* monoclinic HfO2 in P2_1/c, no. 14, Au interstitial defect (Au_i), net magnetization 0 μB (q = +3), 1 μB (q = +2): DD-r2SCAN (remark: one charge is never the lowest (negative U)) (3+/2+) defect level above the top of the valence band 2.54 eV, (3+/2+) defect level below the bottom of the conduction band 4.04 eV
* Si(100)-2×1:Cl, with a single Cl on every dimer atom, PCl3 adsorbed, in-plane cell area 1.18 nm²: optB88-vdW//r2SCAN+rVV10 (remark: not checked against measurements) molecular E_ads, negative for exothermic adsorption -0.39 eV
* gas-phase reaction TiEt4 → TiEt3 + Et: r2SCAN-D4//PBE0-D3(BJ) bond dissociation enthalpy at 298 K 241.5 kJ mol⁻¹
* non-crystalline In-Zn oxide of metal composition In:Zn = 5:1, O atom (bonded to 3 In at 2.03 to 2.14 Å), quenched structure 2, no defects: DFT (r2SCAN) (remark: such values missed their lab check; a learned potential made the glass) ¹⁷O quadrupole coupling constant (C_Q) 5.23 MHz, η_Q 0.32
* Ag at the Σ7 (321)[-111] symmetric tilt grain boundary in fcc Cu, substituting for Cu 2.1 Å from the boundary plane, one solute atom per 0.96 nm²: DFT (r2SCAN) (remark: this method missed its lab check) solute binding energy relative to a substitutional site in bulk Cu, negative if bound -0.16 eV
* InAl7N8 in Cm, interstitial Ta, an ordered alloy, with the pure elements as reservoirs: rev-vdW-DF2 with HSE06 band edges (remark: a lower state may be missing; an unsure finite-size correction; not checked against measurements) ΔH_f (E_F = E_VBM + E_g/2) 7.44 eV, equilibrium charge state for a mid-gap Fermi level 3 e
* GaInO4Zn in P2/m, no. 10, vacancy–Li defect pair (v_In–Li_Zn), cation-ordered structure, In site coordinated by 6 O, average distance 2.19 Å, total magnetic moment 2 μB for q = -2 and 1 μB for q = -3: DFT (r2SCAN) (remark: one charge is never the lowest (negative U); the pair isn't bound at some charges; such values missed their lab check) effective phonon frequency ħΩ for charge state -2 in the -2/-3 configuration coordinate diagram 21 meV, E_rel (q = -3, from the q = -2 geometry) 0.51 eV, Huang–Rhys S of the final charge state -3 after a vertical transition at the geometry of charge state -2 11, effective phonon frequency ħΩ for charge state -3 in the -2/-3 configuration coordinate diagram 34 meV, 0 K emission peak width (FWHM) for capture of a CBM electron by the -2 charge state 0.41 eV
* gaseous BMeI, name: iodo(methyl)boron: ωB97M-V//ωB97X-D3(BJ) adiabatic ionization potential 6.40 eV
* perovskite SrTiO3 with 1 Ga for Ti and 1 Nb for Ti in 8 formula units, lowest arrangement found, stress-free, space group P1: DFT (LDA) (remark: not checked against measurements) calculated E_gap 2.0 eV
* Si impurity at the Σ7 (21-30)[0001] symmetric tilt grain boundary in hexagonal close-packed Ru, one solute per 0.61 nm² of boundary area: RPBE (remark: the same calculation in r2SCAN missed its lab check) solute segregation energy to the lowest-energy site from a substitutional site in bulk Ru (negative if bound) -1.31 eV
* gas-phase reaction SbBr3 + H2O → SbBr2(OH) + HBr: PBE0-D3(BJ) (remark: not checked against measurements) enthalpy of reaction at 298 K 59.1 kJ mol⁻¹, ΔrS(298 K, 1 bar) 9 J/(mol K)
* COOH* dissociation into CO* and OH* on Ir(211): RPBE//rev-vdW-DF2 (remark: not checked against measurements) ΔE of reaction with adsorbates at infinite separation -1.04 eV
* polar orthorhombic (Pca21) ZrO2 with Y on 12.5% of the cation sites and F on 6.25% of the anion sites, stress-free, one quasi-random Zr28Y4O60F4 cell, single domain, axis 1 the long one and 3 along the polarization as counted from fluorite: r2SCAN+rVV10 (remark: not checked against measurements) elastic stiffness C11 359 GPa, elastic stiffness C22 366 GPa, elastic stiffness C33 359 GPa, elastic stiffness C23 126 GPa, elastic stiffness C13 112 GPa, elastic stiffness C12 142 GPa
* aqueous conversion of [Y(SO4)(H2O)7]⁺ (square antiprismatic, singlet, ligand bound by 1 sulfuryl O) to [Y(SO4)(H2O)8]⁺ (tricapped trigonal prismatic, singlet, ligand bound by 1 sulfuryl O), balanced by liquid water; ligand, in any protonation state: sulfate: ωB97M-V/SMD//B3LYP-D4 with 12 explicit outer waters and a learned potential's vibrations (remark: not checked against measurements; unsure by about 10 kJ/mol) standard Gibbs free energy change at 25 °C 15.0 kJ mol⁻¹
* tetragonal (P4mm) BaTiO3(001) sandwiched between SrO-terminated SrIrO3(001) electrodes under short-circuit conditions, thickness 17 cation planes, terminated by TiO2, SrIrO3 in the cubic perovskite structure strained to match the ferroelectric, abrupt junctions, single-domain state: PBEsol on r2SCAN+rVV10 geometries (remark: the same calculation in r2SCAN+rVV10 missed its lab check; a band edge may be pinned at the Fermi level; includes any change in the interface's bonding) switching-induced shift of the electron injection barrier (P away from minus toward the electrode) 0.56 eV
* amorphous SiO2 with 4.1 OH per nm², reaction O-H* + SiMe3(NC4H8) → O-SiMe2(NC4H8)* + CH4 (first ligand exchange), 1.45 nm² cell: ωB97M-V//r2SCAN+rVV10 (remark: not checked against measurements; one patch of a glass that a learned potential made; the reference surface relaxed to a lower form) adsorption energy prior to reaction, negative for binding -1.09 eV, reaction energy from separated reactants to separated products -1.82 eV, ΔE_rxn from the separated reactants to the separated products, at the most favourable site found -2.26 eV, energy change from separated reactants to products still adsorbed on the surface -1.95 eV, desorption energy E_des (gaseous product) 0.13 eV